Simulation summary

compound & space group & system & functional & electronic density of states near the Fermi level (within about 0.4 eV) [states/eV per atom] \\
\hline
ZrNb2MoN4 & P3m1 & neutral N interstitial, 32-atom cell & HSE06 hybrid DFT & 0.235 \\